| Formula | Symmetry | Case | Method | Remark | Surface energy per unit area [J/m2] |
|---|---|---|---|---|---|
| La3NiAu3 | No. 44 | (001) facet, spin-restricted | r²SCAN+rVV10 | - | 0.84 |
| Mo2Si | I4/mcm | (103) surface | r2SCAN | - | 2.79 |
| copper(III) oxide | No. 167 | (01-15) facet | r²SCAN+U | - | 1.14 |
| Y2ScN3 | No. 164 | (10-12) facet | r²SCAN+rVV10 | - | 1.33 |
| ordered Cd0.2Zn0.8S | No. 156 | (01-11) facet | r2SCAN | may be polar | 0.56 |
| InSn2Br5 | I4/mcm | (101) surface | r²SCAN+rVV10 | - | 0.23 |
| K2MnCr2S6 | No. 12 | (10-1) facet | r2SCAN | - | 0.44 |
| GeSb2Te4 | R3m | (0001) surface | r²SCAN+rVV10 | - | 0.17 |
| As4S4 | C2/c | (11-2) surface | r²SCAN+rVV10 | - | 0.18 |
| BaSrHfNbO6 | No. 216 | (100) facet | r2SCAN | - | 1.21 |
| FeCo2B | No. 62 | (122) facet | r2SCAN | - | 2.75 |
| Pb2IClF2 | No. 99 | (110) facet | r²SCAN+rVV10 | - | 0.43 |
| Li2IrIn8 | P4/mmm | (113) surface | r2SCAN | - | 0.59 |
| MnFe4Ga | No. 156 | (10-13) facet | r2SCAN | - | 2.09 |
| Sc2Rh3In | P-3m1 | (10-13) surface | r2SCAN | - | 1.76 |
| BaCdBi2 | No. 139 | (101) facet | r²SCAN+rVV10 | - | 0.62 |